According to LDA, the (011) ordered Hf₁.₅Zr₀.₅O₃ surface (space group #35) has a surface energy of 2.07 J/m2.

According to r2SCAN, the (112̄4) ordered MgW₀.₅Mo₀.₅N₂ surface (space group #187) has a surface energy of 3.14 J/m2.

At the r2SCAN level, the (0001) surface of LiYTe2 (space group R-3m) shows a surface energy of 0.22 J/m2.

According to r2SCAN+rVV10, the (221̄) ordered Zr₀.₅Ti₀.₅O₂ surface (space group #13) has a surface energy of 1.05 J/m2.

According to r2SCAN, the (311) Mn₇O₈ surface (space group #225) (remark: may be polar) has a surface energy of 1.17 J/m2.

According to r2SCAN, the (101̄) KNa₃SiO₄ surface (space group #2) has a surface energy of 0.51 J/m2.

According to r2SCAN, the (101̄) ordered TiSe₁.₅S₁.₅ surface (space group #6) has a surface energy of 0.07 J/m2.

According to r2SCAN+rVV10, the (20-1) surface of Bi6RhThO8(NO3)8 (space group Cm) (remark: perhaps lowered by a distortion) has a surface energy of 0.37 J/m2.